We ran r²SCAN with half a core hole on an O atom (neighbours Ga at 1.83 Å (which has 5 O), Zn at 1.96 Å (4 O), Zn at 2.03 Å (4 O), Zn at 2.23 Å (4 O)) in low-density amorphous InGaZnO4 (5.53 g/cm³) (sample 5, generated by quenching, no defect introduced, smeared by 1 eV, energy axis anchored to the peak position measured for ZnO) (remark: such values missed their lab check; a learned potential made the glass) and found that its X-ray absorption onset E_onset at the O K edge (0.25 Mb criterion) is 532.41 eV, its O K-edge XAS intensity-weighted average energy (IWAE, 528–548 eV) is 539.02 eV and its X-ray energy at which the O K-edge absorption has its only peak is 538.3 eV.
When an O atom (neighbours Ga at 1.84 Å (which has 4 O), Zn at 1.91 Å (4 O), Zn at 1.92 Å (5 O)) in amorphous multicomponent oxide with In, Ga and Zn cations in a mole ratio of 3:2:1 (sample 4, generated by quenching, no defect introduced, smeared by 1 eV, energy axis anchored to the peak position measured for ZnO) is calculated with LAK with a full core hole on r²SCAN geometries (remark: such values missed their lab check; a learned potential made the glass), the X-ray absorption onset E_onset at the O K edge (0.25 Mb criterion) is 532.07 eV, the O K-edge XAS intensity-weighted average energy (IWAE, 528–548 eV) is 538.55 eV, the photon energy of the 1st of 3 absorption maxima at the oxygen K edge is 534.7 eV, the energy of the 2nd of 3 peaks in the O K-edge XANES is 537.7 eV and the O K-edge XAS peak energy E_peak (3rd of 3) is 542.6 eV.